Formula	Space group	System	Functional	Remark	Result
IGZO (ZnInGaO<sub>4</sub>)	R3m, #160	Ca incorporated on the In sublattice (Ca<sub>In</sub>), chemical potentials referenced to the elemental phases	rev-vdW-DF2 with HSE06 band edges	not checked against measurements	energy of defect formation with the Fermi level at the gap centre -1.55 eV; preferred defect charge q with the electron chemical potential at mid-gap -1 e
bare Ru(0001)	-	trihydrido(trimethylamine)aluminium adsorbed on a full inhibitor layer of aniline (bound by aniline → C6H6N* + ½ H2; 1.9 per nm²), 1.57 nm² cell	transition-state theory on rev-vdW-DF2//r2SCAN+rVV10	not checked against measurements; with estimated vibrations	E<sub>a</sub>(molecular desorption, 250 °C) in the Arrhenius rate law 3.20 eV; log10 of the molecular desorption rate constant in s⁻¹ at 150 °C -21.2; log10 of the molecular desorption rate constant in s⁻¹ at 250 °C -13.9; log10 of the molecular desorption rate constant in s⁻¹ at 350 °C -9.0
Co(Me-amd)2 adsorbed on Co/Si-terminated CoSi(100) precovered with 6.4 Cl per nm²	-	1.56 nm² cell, Me-amd: N,N'-dimethylacetamidinate	r2SCAN+rVV10//rev-vdW-DF2	the same calculation in rev-vdW-DF2 missed its lab check on clean surfaces; the energy of spin polarization is rev-vdW-DF2's; the slab's lower magnetic state isn't used; may be bound too weakly, as this method favours another spin	chemisorption or physisorption energy (negative if bound) -2.63 eV
bare W(110)	-	MoCl5 adsorbed on a full inhibitor layer of tris(dimethylamino)(methyl)silane (bound by SiMe(NMe2)3 → SiC5H15N2* + C2H6N*; 1.3 per nm²), 1.48 nm² cell	r2SCAN+rVV10	not checked against measurements; the inhibitors move aside, over an unknown barrier	ΔE<sub>ads</sub> for the molecularly adsorbed state (negative = stable) -3.45 eV